Simulation summary

Crystal, Space group, Theory, Mean screening shift of Sc 2p3/2 [eV]
Sc6Fe2Tl, "Immm, no. 71", r²SCAN, -0.10